Li2Mg2(SO4)3 [Pbcn], F at the O position (F_O), site 8d at 0.06 0.45 0.64, in the growth that favours it most by r²SCAN with HSE06 band edges -> defect formation energy with E_F halfway between the VBM and CBM 1.11 eV
(0001) Sc3ZrSn2C2 surface [P3m1], Sn termination above Sc, C and Zr by r2SCAN -> work function φ 4.88 eV